Computed values

We ran PET-OMat-S (machine-learned potential) on a neutral V_W center in orthorhombic tungsten chromium boride (WCrB) in Pnma (relative to the pure elements, supercell of 24 atoms) and found that its E_form is 3.47 eV.

When a neutral V_Ca center in tetragonal Ca-Ag-Cu-Sn compound Ca2AgCu3Sn4 in P-4m2 (relative to the pure elements, supercell of 30 atoms) is calculated with PBEsol (remark: doubtful), the E_form is 3.19 eV.

When a neutral V_Ga center (4-fold site) in tetragonal zinc gallium oxide (ZnGa5O8) in I-4m2 (relative to the pure elements, supercell of 28 atoms) is calculated with SOGGA (remark: doubtful: it includes the strain energy of another functional's geometry), the E_form is 1.76 eV.

When a neutral V_Ca center in cubic Ca-La-Co compound CaLaCo4 in F-43m (relative to the pure elements, supercell of 24 atoms) is calculated with r2SCAN+rVV10, the E_form is 0.16 eV.

When a neutral V_Ca center in triclinic strontium calcium indium arsenide (Sr2CaIn2As4) in P-1 (relative to the pure elements, supercell of 36 atoms) is calculated with MACE-MPA-0+D3(BJ) (machine-learned potential) (remark: doubtful: the cell's symmetry or starting geometry may have kept it from a lower structure), the E_form is 2.43 eV.

We ran HSE06 on a neutral O_i center in cubic yttrium indium oxide (Y6In2O) in Fm-3m (relative to the pure elements, supercell of 36 atoms) (remark: doubtful: it includes the strain energy of another functional's geometry) and found that its E_form is -6.49 eV.

When a neutral O interstitial in VTaO4 in P2/c (24-atom cell, from the pure elements) is calculated with optB88-vdW (remark: doubtful: it includes the strain energy of another functional's geometry), the E_form is 0.14 eV.

When a neutral La vacancy (next to 5 Cl and 1 In) in La4InCl5 in C2/m (30-atom cell, from the pure elements) is calculated with PBEsol, the E_form is 1.29 eV.

When a neutral V_C center in trigonal Nb8CN3 in P-3m1 (relative to the pure elements, supercell of 48 atoms) is calculated with optPBE-vdW (remark: doubtful: it includes the strain energy of another functional's geometry), the E_form is 2.88 eV.

We ran LDA on a neutral Te vacancy (site 3 of 4) in Cd3Zn2SeTe4 in R3m (40-atom cell, from the pure elements) (remark: doubtful: it includes the strain energy of another functional's geometry) and found that its E_form is 3.69 eV.

We ran r2SCAN on a neutral C_i center in cubic Hf-Mn-Ga compound HfMn4Ga in F-43m (relative to the pure elements, supercell of 24 atoms) (remark: doubtful: the cell may not be fully relaxed) and found that its E_form is -0.11 eV.

When a neutral V_Ba center in trigonal barium manganese platinum oxide (BaMnPtO6) in P312 (relative to the pure elements, supercell of 54 atoms) is calculated with HSE06 (remark: doubtful: it includes the strain energy of another functional's geometry), the E_form is 11.08 eV.

When a neutral Ti-on-Ta antisite (site 2 of 2) in Ta3Nb2TiC6 in P-1 (24-atom cell, from the pure elements) is calculated with PET-OMat-S (machine-learned potential), the E_form is -0.62 eV.

We ran r2SCAN+SOC on a neutral Sr_i center in tetragonal Sr-Ru-Sn compound Sr3Ru4Sn4 in I-42m (relative to the pure elements, supercell of 33 atoms) (remark: doubtful: it includes the strain energy of another functional's geometry) and found that its E_form is 2.53 eV.

We ran r2SCAN+rVV10 on a neutral V_Cu center in tetragonal Sc-Cu-Bi compound Sc2Cu2Bi in P4/mbm (relative to the pure elements, supercell of 30 atoms) and found that its E_form is 0.63 eV.

When a neutral F_i center in cubic manganese zinc iron oxide (MnZnFe4O8) in F-43m (relative to the pure elements, supercell of 28 atoms) is calculated with r2SCAN (remark: doubtful), the E_form is -1.04 eV.

When a neutral V_Sb center (site 2 of 7) in monoclinic ordered In0.625Al0.375P0.125Sb0.875 in Pm (relative to the pure elements, supercell of 32 atoms) is calculated with PET-OMAD-S+D3(BJ) (machine-learned potential), the E_form is 2.37 eV.

We ran r2SCAN on a neutral Sn_i center in trigonal yttrium indium tin bromide (YInSnBr6) in P312 (relative to the pure elements, supercell of 27 atoms) and found that its E_form is 1.54 eV.

We ran SevenNet-0 (machine-learned potential) on a neutral Se_S center (site 2 of 2) in monoclinic ordered CdS0.6Se0.4 in C2 (relative to the pure elements, supercell of 30 atoms) and found that its E_form is 0.03 eV.

When a neutral Sb-on-Ti antisite (site 1 of 2) in Ti4SiC2Sb in P-6m2 (32-atom cell, from the pure elements) is calculated with HSE06 (remark: doubtful: it includes the strain energy of another functional's geometry), the E_form is 5.36 eV.

When a neutral Mg_Al center in tetragonal magnesium iridium aluminum boride (Mg2Ir5AlB2) in P4/mbm (relative to the pure elements, supercell of 40 atoms) is calculated with HSE06 (remark: doubtful: it includes the strain energy of another functional's geometry), the E_form is 1.92 eV.

When a neutral Te_Sn center in orthorhombic Pb3SnSeTe3 in Pmm2 (relative to the pure elements, supercell of 32 atoms) is calculated with HSE06 (remark: doubtful: it includes the strain energy of another functional's geometry), the E_form is 1.71 eV.

We ran HSE06 on a neutral V_In center (site 1 of 5) in monoclinic In5AlP5As in Pm (relative to the pure elements, supercell of 24 atoms) (remark: doubtful: it includes the strain energy of another functional's geometry) and found that its E_form is 3.87 eV.

When a neutral Mo vacancy (site 2 of 3) in W4Mo3CrC8 in Amm2 (32-atom cell, from the pure elements) is calculated with BLYP (remark: doubtful: it includes the strain energy of another functional's geometry), the E_form is 4.65 eV.